DFT results

Rh2MnSe6 [P-1] by MACE-MPA-0 (machine-learned potential) → volume 19.8 Å³/atom